r2SCAN+rVV10 gives orthorhombic As2 Ba1 Rh1 (#63) a ρ of 7.19 g/cm3, an energy relative to the most stable decomposition products of 39 meV atom⁻¹, an atomization energy per atom of 4.48 eV per atom and an electronic density of states at the Fermi level N(E$_{F}$) of 0.45 per eV per atom.

r²SCAN predicts that rhombohedral ordered Ga$_{0.5}$Al$_{0.5}$As$_{0.5}$P$_{0.5}$ (#160) has a ρ of 3.90 g/cm3, an energy relative to the most stable decomposition products of 32 meV atom⁻¹ and an atomization energy per atom of 3.74 eV per atom.

r²SCAN gives ScInTe2 (R-3m) a ρ of 5.59 g/cm3, an energy relative to the most stable decomposition products of 24 meV atom⁻¹, an atomization energy per atom of 3.73 eV per atom and an electronic density of states at the Fermi level N(E$_{F}$) of 0.10 per eV per atom.

r2SCAN+U gives monoclinic Ag2 Mg1 Mn1 O4 (#10) a ρ of 6.29 g/cm3 and an energy relative to the most stable decomposition products of -46 meV atom⁻¹.

r²SCAN gives triclinic Ca5 Ge3 O11 (#2) a ρ of 3.80 g/cm3, an energy relative to the most stable decomposition products of 10 meV atom⁻¹ and an atomization energy per atom of 5.53 eV per atom.

PBEsol predicts that fcc Pb has a ρ of 11.44 g/cm3, an energy relative to the most stable decomposition products of 0 meV atom⁻¹ and an electronic density of states at the Fermi level N(E$_{F}$) of 0.50 per eV per atom. As measured, it has a density of 11340 kg/m³ (sheet).

r2SCAN+rVV10 predicts that triclinic Cd1 Mg8 Te12 Zn3 (#1) has a ρ of 4.38 g/cm3, an energy relative to the most stable decomposition products of 12 meV atom⁻¹ and an atomization energy per atom of 2.97 eV per atom.

r²SCAN predicts that monoclinic As7 Ge4 In1 Rb2 (#8) has a ρ of 4.54 g/cm3, an energy relative to the most stable decomposition products of 36 meV atom⁻¹ and an atomization energy per atom of 3.08 eV per atom.

r²SCAN gives orthorhombic Ag1 Hf1 Pt2 (#59) a ρ of 16.86 g/cm3, an energy relative to the most stable decomposition products of 65 meV atom⁻¹, an atomization energy per atom of 5.97 eV per atom and an electronic density of states at the Fermi level N(E$_{F}$) of 0.37 per eV per atom.

r²SCAN gives SmFe2Co2B (Cmm2) a ρ of 8.25 g/cm3, an energy relative to the most stable decomposition products of 117 meV atom⁻¹ and an electronic density of states at the Fermi level N(E$_{F}$) of 0.38 per eV per atom.

r²SCAN gives monoclinic Ca3 Mg1 O8 Sn2 (#15) a ρ of 4.60 g/cm3, an energy relative to the most stable decomposition products of 134 meV atom⁻¹ and an atomization energy per atom of 5.21 eV per atom.

r²SCAN gives tetragonal Bi8 Cu3 Pr4 (#111) a ρ of 9.69 g/cm3, an energy relative to the most stable decomposition products of 19 meV atom⁻¹ and an electronic density of states at the Fermi level N(E$_{F}$) of 0.30 per eV per atom.